- monolayer of MoS2, then modified (S replaced by O: 2.9 per nm²), recoil ejection of MoO2 from the surface, kick along the outward normal to the group MoO2 as a whole with ligands that it shared with its neighbours, which has 4 Mo-S and 4 O-Mo bonds to the surface and whose Mo lies 1.66 Å below the highest atom, 1.40 nm² cell at 0 K, one trajectory after a recoil of 19.18 eV: r2SCAN molecular dynamics greatest force pulling the MoO2 back 13.8 eV/Å, rise of the MoO2 at the greatest force 0.680 Å, angle of its flight from the normal (as the MoO2 comes clear) 48 degrees, kinetic energy of its lateral motion (as the MoO2 comes clear) 0.37 eV, kinetic energy of its rotation and vibration (as the MoO2 comes clear) 2.46 eV, kinetic energy of the slab (as the MoO2 comes clear) 2.74 eV